{"compound": "Zn2SiO4", "space_group": "I-42m", "method": "GAM", "orientationally averaged effective hole mass (harmonic average) [m_e]": 1.991}
{"compound": "K2AlGaSe4", "space_group": "I-4, #82", "method": "r2SCAN meta-GGA", "orientationally averaged effective hole mass (harmonic average) [m_e]": 0.707, "maximum zone-centre phonon frequency ω_max of the modelled cell [1/cm]": 366.5, "mixing energy relative to KGaSe2 and KAlSe2 in the I-42d structure [meV per atom]": 0.590}
{"compound": "Ga4AlInAs2Sb4", "space_group": "C2, #5", "method": "r2SCAN meta-GGA", "remark": "doubtful: the gap is so narrow that the bands may be inverted", "orientationally averaged effective hole mass (harmonic average) [m_e]": 0.070}
{"compound": "InB4P4Sb", "space_group": "I-4", "method": "DFT-LDA", "orientationally averaged effective hole mass (harmonic average) [m_e]": 0.463}